Q: What does PET-MAD-S 1.6 (machine-learned potential) give for the cesium platinum fluoride Cs₂PtF₆ (P-3m1, #164)?
A: The formation energy is -2.4 eV per atom.

Q: What does SevenNet-0 (machine-learned potential) give for the scandium titanium nitride Sc₂Ti₃N₄ (P-3m1, #164)?
A: The formation energy is -1.7 eV per atom.

Task: estimate the DFT-LDA result for TaPtS3Se (P3m1) (remark: doubtful: it includes the strain energy of another functional's geometry).
Answer: formation energy -0.7 eV per atom

Q: What does rev-vdW-DF2 give for AgBr4 (C2/m)?
A: The formation energy is -0.3 eV per atom.

Task: estimate the r²SCAN+D3(BJ) result for the platinum tin niobium sulfide PtSn₂Nb₂S₁₀ (P-3m1, #164).
Answer: formation energy -0.8 eV per atom

Q: What does r2SCAN meta-GGA give for Na₃SeO₄F (I4/mcm, #140)?
A: The formation energy is -1.8 eV per atom.

Q: What does revTPSS give for Pb₂Ba₂Sb₂O (I4/mmm, #139) (remark: doubtful: it includes the strain energy of another functional's geometry)?
A: The formation energy is -1.0 eV per atom.

Task: estimate the HSE06 hybrid DFT result for the mercury bismuth phosphide HgBiP (R3m, #160) (remark: doubtful: it relaxed to a cell whose proportions differ from the given one's by over 8%).
Answer: formation energy 0.1 eV per atom

Task: estimate the r²SCAN+SOC result for the hafnium zirconium titanium nitride HfZr₂TiN₄ (C2, #5) (remark: doubtful: it includes the strain energy of another functional's geometry).
Answer: formation energy -1.9 eV per atom

Q: What does r²SCAN+rVV10 give for Zr₂PdNi₃Al₂ intermetallic (P3m1, #156) (remark: doubtful: it includes the strain energy of another functional's geometry)?
A: The formation energy is -0.7 eV per atom.

Task: estimate the TM result for the aluminum gallium boride AlGaB₄ (Fmm2, #42) (remark: doubtful: it includes the strain energy of another functional's geometry).
Answer: formation energy 0.1 eV per atom

Q: What does r2SCAN meta-GGA give for Mn₅W₄ intermetallic (P-3m1, #164) (remark: doubtful: it includes the strain energy of another functional's geometry)?
A: The formation energy is 0.3 eV per atom.